{"compound": "triclinic C4H7K3O12P2", "space_group": "P-1", "method": "r2SCAN+rVV10", "24 component of the elastic stiffness tensor in Voigt notation [GPa]": 0.4, "25 component of the elastic stiffness tensor in Voigt notation [GPa]": -2.2, "26 component of the elastic stiffness tensor in Voigt notation [GPa]": -5.3, "34 component of the elastic stiffness tensor in Voigt notation [GPa]": 2.3, "35 component of the elastic stiffness tensor in Voigt notation [GPa]": 7.0, "36 component of the elastic stiffness tensor in Voigt notation [GPa]": -4.5}